Simulation summary

Calculations on Cu$_{2}$SnTe$_{3}$ [Imm2] (at a pressure of 2 GPa) with WC yield a mean atomic volume of 27.9 Å3/atom.